[GGA-PBEsol] zinc-blende AlP [F-43m], B on Al's site, neutral: B–P interatomic distance (4 closest P neighbours) = 2.07 angstrom, B–P stretching force constant for the 4 nearest P neighbors = 4.7 eV/Å²